First-principles data

Compound	Space group	Method	Remark	Result	experimental value
Ti$_2$PtRh	P4/mmm, No. 123	r2SCAN	-	D(E) averaged from about 0.2 eV below to about 0.2 eV above E$_F$ 1.118 states/eV per atom; average band velocity magnitude at E$_F$ 3.540 10⁵ m/s	-
alpha-LiFeO2-type InLiO$_2$	-	PBE+D3	doubtful	directionally averaged hole effective mass (harmonic mean) 1.387 mₑ	-
Pt$_2$AgRu	P3m1, No. 156	SevenNet-0 (machine-learned potential)	-	modulus of rigidity (Hill average) 36.68 GPa; Young's modulus E in the Hill approximation 103.8 GPa; elastic constant C$_{11}$ 305.9 GPa; elastic constant C$_{12}$ 196.6 GPa; elastic constant C$_{13}$ 147.4 GPa; elastic constant C$_{33}$ 263.6 GPa	-
α-cristobalite GeO$_2$	P4$_1$2$_1$2, No. 92	PBEsol	-	compression modulus 20 GPa	GeO2 (rutile structure, P42/mnm): bulk modulus 257.6 GPa (298 K, adiabatic)